Within r²SCAN, the (100) surface of AgHF2 (space group I4/mcm) is found to have an E_vac − E_VBM of 7.12 eV. Within r2SCAN+rVV10, the (110) surface of Bi2OF4 (space group C2/c) is found to have an E_vac − E_VBM of 7.26 eV. The (010) surface of Cu2O (space group Cccm) was studied in r2SCAN+U+rVV10, where its E_vac − E_VBM equals 5.34 eV. In the lab, Cu2O (Pn-3m) shows an ionisation energy of 5.4 eV. The (100) surface of Zn(IO3)2 (space group Pa-3) was studied in r²SCAN, where its E_vac − E_VBM equals 6.58 eV. The (10-1) surface of LiAuO2 (space group C2/m) was studied in r²SCAN, where its E_vac − E_VBM equals 6.18 eV. Within r²SCAN, the (131) surface of Na4ZnTeO6 (space group C2/m) is found to have an E_vac − E_VBM of 5.00 eV.